DFT results

## A15 V3Ge (Pm-3n, no. 223)
r2SCAN results
net moment: 0.1 μB/atom

## paramelaconite (Cu4O3)
r2SCAN+D3 results
remark: in its own antiferromagnetic order
net moment: 0.0 μB/atom